Simulation summary

bare Co(0001), ordered monolayer of the carboxylic acid C12H24O2 (R-COOH → RCOO* + ½ H2, R = undecyl), 3.81 molecules per nm², 1 per cell | rev-vdW-DF2 (remark: not checked against measurements; uncertain by about 0.2 μB) | adsorption-induced change in the spin magnetic moment of the ferromagnetic slab: -0.1 μB per molecule